Computed values

compound	case	method	remark	result
β-Si3N4(0001) with 6.0 NH2 and 6.0 NH per nm², then modified (added HCl: 0.7 per nm²)	recoil ejection of Cl from the surface, kick along the outward normal to the Cl atom, which has no covalent bonds to the surface and is outermost, 1.50 nm² cell at 0 K	r2SCAN molecular dynamics	not checked against measurements	estimated asymptotic outward kinetic energy of Cl for an initial recoil energy of 5.736 eV 0.06 eV; estimated asymptotic outward kinetic energy of Cl for an initial recoil energy of 6.052 eV 0.37 eV; estimated asymptotic outward kinetic energy of Cl for an initial recoil energy of 7.943 eV 2.22 eV
Cl-substituted Si(100)-(2×1):OH,H (0.8 Cl/nm² replacing OH, originally one OH and one H per dimer with every OH on the same side of the row)	recoil ejection of Cl from the surface, PKA: Cl with 1 Cl–Si bond to the surface, depth from topmost atom: 0.14 Å, direction: outward normal, cell: 1.18 nm², temperature: 0 K	r2SCAN molecular dynamics	not checked against measurements	estimated asymptotic outward kinetic energy of Cl for an initial recoil energy of 4.953 eV 0.19 eV; estimated asymptotic outward kinetic energy of Cl for an initial recoil energy of 6.121 eV 1.52 eV
initially bare Ru(0001), then modified (added Cl: 11.9 per nm²)	recoil ejection of Cl from the surface, kick along the outward normal to the Cl atom, which has 1 Cl-Ru bond to the surface and is outermost, 0.76 nm² cell at 0 K	r2SCAN molecular dynamics	not checked against measurements	estimated asymptotic outward kinetic energy of Cl for an initial recoil energy of 2.976 eV 0.12 eV; estimated asymptotic outward kinetic energy of Cl for an initial recoil energy of 4.286 eV 1.41 eV